1. KNaHgTe2 (space group I-4m2), Rb substituting for K, 1 in 9: r2SCAN calculated largest spacing between adjacent energy levels near the Fermi level 0.616 eV, calculated highest occupied to lowest unoccupied eigenvalue gap 0.616 eV
2. hexagonal Al₂Zr₆P (space group P-62m, No. 189), neutral Zrᵢ defect, 27-atom cell, from the pure elements: PET-OMat-S (machine-learned potential) formation enthalpy 2.1 eV
3. tetragonal CuMoTiHf (space group P4mm, No. 99), (110) surface plane, 9.1 Å film: MACE-MPA-0 (machine-learned potential) surface energy per unit area 1.9 J m-2
4. tetragonal Sc₄CSn₂ (space group I4/mmm, No. 139): PBEsol bulk modulus K 85 GPa
5. trigonal AlGaPSb (space group P3m1, No. 156): sX-LDA calculated highest occupied to lowest unoccupied eigenvalue gap 0.017 eV
6. cubic VCoSrBaO₆ (space group F-43m, No. 216): WC cell volume per atom 11 Å³ per atom
7. rhombohedral GaIn₆As₇ (space group R3m, No. 160): HSE06 formation energy -0.4 eV/atom
8. monoclinic Fe₂YO₄ (space group P2/m, No. 10): PBEsol average DOS within approximately ±0.4 eV of the Fermi level 0.451 states/eV per atom, maximum spin magnetic moment on a single atom 3.392 Bohr magnetons
9. tetragonal La₂MgCa (space group P4mm, No. 99), (110) surface plane, 13.0 Å film: vdW-DF-cx average DOS within approximately ±0.2 eV of the Fermi level 1.347 states/eV per atom
10. monoclinic Al₂Ga₄PAs₅ (space group Pm, No. 6), neutral V_As defect (site 5 of 5), 24-atom cell: PBEsol (remark: doubtful: the moment doesn't fit the electron count, so bands are partly filled on this k-mesh) total spin moment ms of the cell 0.817 Bohr magnetons, maximum spin magnetic moment on a single atom 0.063 Bohr magnetons
11. rhombohedral Zn₃HgS₃Se (space group R3m, No. 160), (11-20) surface plane, 9.8 Å film: HISS calculated Eg (direct) 2.886 eV
12. monoclinic Nb₂Ti₄CN₅ (space group C2/m, No. 12), (100) surface plane, 13.6 Å film: HSE06 average DOS within approximately ±0.2 eV of the Fermi level 0.328 states/eV per atom